Calculated properties

Within r2SCAN+D3(BJ), KCu₄S₃ (P4/mmm, No. 123) is found to have a density of states within about 0.4 eV of the Fermi level of 0.484 states/eV per atom. Within HSE06 hybrid DFT, a (010) film of TiVO₄ (approximately 8 Å in thickness, {100}-oriented with respect to the parent tetragonal axes) is found to have a largest spin moment on one atom of 0.829 μB. Within DFT (PBEsol), a neutral Mo vacancy in Ta3Mo2 (I4/mmm) (25-atom cell, Mo-rich) is found to have a formation energy of 3.3 eV. The (101̄0) face of Pd₅Zn (P6̄2m, No. 189) (12.3 Å thick layer) was studied in PET-MAD-S 1.6 (machine-learned potential), where its surface energy equals 1.8 J/m2. Within SOGGA, a neutral H interstitial in BaCaZnIn (F4̄3m, No. 216) (32 atoms per supercell) is found to have a density of states within about 0.4 eV of the Fermi level of 0.703 states/eV per atom. Within DFT-LDA, the (100) face of In₄SbTe₃ (I4/mmm, No. 139) (12.3 Å thick layer) is found to have a density of states within about 0.2 eV of the Fermi level of 0.377 states/eV per atom. A (010) film of AuSn4 (about 12 Å thick, with Sb for the outermost Sn) was studied in DFT-LDA (remark: doubtful), where its density of states within about 0.2 eV of the Fermi level equals 0.684 states/eV per atom. Within DFT (PBEsol), Ga replacing Co in Co₂AlSi₂ (P3̄m1, No. 164) (1/12 substitution) is found to have a substitution energy of 2.5 eV. Nb substituting for W in Ca2MnWO6 (P21/c) (1 in 4) was studied in HSE06 hybrid DFT (remark: not the ground state; doubtful), where its calculated widest gap near the Fermi level equals 1.695 eV. V₂Rh₃Pt (Cmmm, No. 65) was studied in DFT (PBEsol) (remark: doubtful: it relaxed to a cell whose proportions differ from the given one's by over 8%), where its volume equals 13 Å³/atom. Within HSE06 hybrid DFT, the (101̄0) face of Li₃CeSb₂ (P3̄m1, No. 164) (15.7 Å thick layer) is found to have a largest spin moment on one atom of 0.993 μB. A neutral vacant Al site in Mg₂ScAu₄Al (R3̄m, No. 166) (32-site supercell, all Δμ = 0 relative to the elemental phases) was studied in MACE-MPA-0 (machine-learned potential), where its formation energy equals 1.1 eV. The (112̄0) face of LiN₃ (R3̄m, No. 166) (9.7 Å thick layer) was studied in LAK (remark: doubtful: it includes the strain energy of another functional's geometry), where its surface energy equals 0.3 J/m2. Ag replacing Mo (site 2 of 2) in Zn₃Mo₂O₉ (P2₁/m, No. 11) (1/4 substitution) was studied in DFT (PBEsol) (remark: doubtful: the moment doesn't fit the electron count, so bands are partly filled on this k-mesh), where its calculated widest gap near the Fermi level equals 2.416 eV and its calculated gap between filled and empty levels equals 0.000 eV. Within MACE-MPA-0+D3(BJ) (machine-learned potential), CdHg₁₁S₁₂ (Pm, No. 6) is found to have a highest zone-centre vibration of the computed cell of 275.6 cm⁻¹ and an energy of mixing from CdS and HgS in the R3m structure of 0.640 meV/atom. Within r2SCAN+D4, Se substituting for S (next to 6 Sr) in Sr3CaS4 (P4/mmm) (1 in 16) is found to have a calculated widest gap near the Fermi level of 2.846 eV and a calculated gap between filled and empty levels of 2.846 eV.